Computed values

Formula, Symmetry, Method, Result
PdPtF6, R-3, DFT (r2SCAN), per-atom electron population of the occupied Pd(4d) states 8.2; occupied Pd 4d band center relative to the valence band maximum -1.73 eV; per-atom electron population of the occupied Pt(5d) states 7.4; occupied Pt 5d band center relative to the valence band maximum -3.62 eV; per-atom electron population of the occupied F(2p) states 5.5; occupied F 2p band center relative to the valence band maximum -4.15 eV
orthorhombic Sr2Pt8P, Amm2, DFT (r2SCAN), compression modulus 157 GPa
orthorhombic Ir3Si4, Pnma, DFT (r2SCAN), second-order elastic constant C44 114 GPa; second-order elastic constant C55 118 GPa; second-order elastic constant C66 78.8 GPa
orthorhombic NiZnGa, Pmmm, DFT (r2SCAN), interband imaginary permittivity ε″ at 0.5 eV 26; interband imaginary permittivity ε″ at 0.75 eV 17; interband imaginary permittivity ε″ at 1 eV 17; interband imaginary permittivity ε″ at 1.25 eV 11; interband imaginary permittivity ε″ at 1.5 eV 9.6; interband imaginary permittivity ε″ at 2 eV 8.1
Au2AgIn, I4/mmm, DFT (r2SCAN), interband imaginary permittivity ε″ at 0.5 eV 54; interband imaginary permittivity ε″ at 0.75 eV 18; interband imaginary permittivity ε″ at 1 eV 7.9; interband imaginary permittivity ε″ at 1.25 eV 7.3; interband imaginary permittivity ε″ at 1.5 eV 13; interband imaginary permittivity ε″ at 2 eV 11
orthorhombic Sc2NbGa3, Cmmm, DFT (r2SCAN), V/N 18 A^3/atom
monoclinic ordered IrSn0.75Ge0.25, Pm, DFT (r2SCAN), V/N 18 A^3/atom
orthorhombic Ni5Ir2Ga, Fmmm, DFT (r2SCAN), Fermi-level DOS projected onto Ni 3d orbitals (per eV per Ni atom) 1.04; Fermi-level DOS projected onto Ir 5d orbitals (per eV per Ir atom) 1.17; Fermi-level DOS projected onto Ga 4s orbitals (per eV per Ga atom) 0.049; Fermi-level DOS projected onto Ga 4p orbitals (per eV per Ga atom) 0.26
YRh, Cmcm, DFT (r2SCAN), hyperbolic window width 0.00 eV; average interband contribution to Im(ε) in the 800–2500 nm range 42
Rb5OsO6, C2/m, DFT (r2SCAN), average volume of rubidium atoms by Bader partitioning 25.1 Å3; average volume of osmium atoms by Bader partitioning 9.8 Å3; average volume of oxygen atoms by Bader partitioning 15.3 Å3
tetragonal Hf3VRh2, P4/mmm, DFT (r2SCAN), DOS at the Fermi level 0.68 per eV per atom
ZrRhAu2, I-4m2, DFT (r2SCAN), DOS at the Fermi level 0.33 per eV per atom
orthorhombic SrGeSe2, Pmc2_1, r2SCAN+rVV10, Pugh's ductility index (B/G) 1.58; longitudinal elastic wave velocity (v_l) 3.95 km/s; shear sound velocity 2.32 km/s; average sound speed v_avg 2.57 km/s; T_Debye 259 K; minimum lattice thermal conductivity 0.55 W/mK
monoclinic TlAsOF4, P2_1/c, DFT (r2SCAN), V/N 16 A^3/atom
tetragonal Cu4FeS4, I-42m, DFT (r2SCAN), total magnetic moment per atom 0.4 Bohr magnetons per atom
cubic LaCu12Be, Fm-3c, DFT (r2SCAN), absorption cross section per unit volume of a small sphere in water from 400 to 700 nm 19 μm²/μm³; absorption cross section per unit volume of a small sphere in water from 700 to 1350 nm 3.0 μm²/μm³